DFT results

Compound & Space group & Theory & Lattice parameter a [Å] & b lattice parameter [Å] & Cell length c [Å] & ρ_calc [g cm⁻³] & Average nearest-neighbor distance [Å] & Lattice angle β of the conventional cell [deg] \\
\hline
ordered Hf0.25Zr0.5Ti0.25Si & Pm & PBE & 5.238 & 3.761 & 6.881 & 6.384 & 2.574 & 90.47 \\